Simulation summary

Within PBEsol, vanadium-site lutetium in scheelite-type ScVO4 (I4_1/a) (1 out of 8) is found to have a total magnetic moment per cell of 2 Bohr magnetons and a largest atomic spin magnetic moment of 0.258 Bohr magnetons.
Within HSE06+D3(BJ), As substituting for Se (site 5 of 8) in Ga3AlSe4 (P3m1) (1 in 24) (remark: doubtful) is found to have a total magnetic moment per cell of 1 Bohr magnetons.
Within LDA, Zn substituting for In in InGaAl4P6 (P3m1) (1 in 4) (remark: doubtful) is found to have a total magnetic moment per cell of 0.436 Bohr magnetons and a largest atomic spin magnetic moment of 0.038 Bohr magnetons.
Within MVS, bismuth-site nickel in trirutile-type MgBi2O6 (1 out of 8) is found to have a total magnetic moment per cell of 1.01 Bohr magnetons and a largest atomic spin magnetic moment of 0.163 Bohr magnetons.
B substituting for Ge in Mg2GeO4 (Fd-3m) (1 in 8) was studied in LDA, where its total magnetic moment per cell equals 1 Bohr magnetons and its largest atomic spin magnetic moment equals 0.125 Bohr magnetons.
Within AK13, arsenic-site rhenium in Ag3AsS4 (Pmn2_1) (1 out of 4) is found to have a total magnetic moment per cell of 2.002 Bohr magnetons and a largest atomic spin magnetic moment of 1.389 Bohr magnetons.
Within PBEsol, P substituting for Se in a sheet of Sn3S4Se2 (25% P) (remark: doubtful) is found to have a total magnetic moment per cell of 0.329 Bohr magnetons and a largest atomic spin magnetic moment of 0.073 Bohr magnetons.
Within r2SCAN, Br substituting for Cl in Tl2TiFCl4 (P4/mmm) (1 in 16) is found to have a total magnetic moment per cell of 4 Bohr magnetons and a largest atomic spin magnetic moment of 0.741 Bohr magnetons.
Within r2SCAN, yttrium-site titanium in 2H-YCuO2 (P6_3/mmc) (1 out of 8) is found to have a total magnetic moment per cell of 1 Bohr magnetons and a largest atomic spin magnetic moment of 0.795 Bohr magnetons.
Within AM05, lithium-site cadmium in cation-ordered rock-salt Li3NbO4 (1 out of 12) is found to have a total magnetic moment per cell of 0.999 Bohr magnetons and a largest atomic spin magnetic moment of 0.544 Bohr magnetons.
Within PBEsol, S substituting for F in Rb2OsF2Br4 (C2/m) (1 in 8) is found to have a total magnetic moment per cell of 7 Bohr magnetons and a largest atomic spin magnetic moment of 1.062 Bohr magnetons.
Within r2SCAN, Rh substituting for Cd in cinnabar-type CdTe (P3121) (1 in 12) (remark: doubtful: the moment doesn't fit the electron count, so bands are partly filled on this k-mesh) is found to have a total magnetic moment per cell of 0.556 Bohr magnetons and a largest atomic spin magnetic moment of 0.349 Bohr magnetons.
Fe substituting for In in YInO3 (P63cm) (1 in 6) was studied in PBEsol+U, where its total magnetic moment per cell equals 5 Bohr magnetons and its largest atomic spin magnetic moment equals 4.138 Bohr magnetons.
Within r2SCAN+rVV10, Pb substituting for Ga in Y3GaS6 (Cmc21) (1 in 4) is found to have a total magnetic moment per cell of 1 Bohr magnetons and a largest atomic spin magnetic moment of 0.258 Bohr magnetons.
A neutral Bi interstitial in CsMnBiCl6 (P312) (27-atom cell) was studied in r2SCAN, where its total magnetic moment per cell equals 14 Bohr magnetons and its largest atomic spin magnetic moment equals 4.507 Bohr magnetons.
Ge substituting for Al in YAlO3 (Pnma) (1 in 8) was studied in r2SCAN+rVV10, where its total magnetic moment per cell equals 1 Bohr magnetons and its largest atomic spin magnetic moment equals 0.308 Bohr magnetons.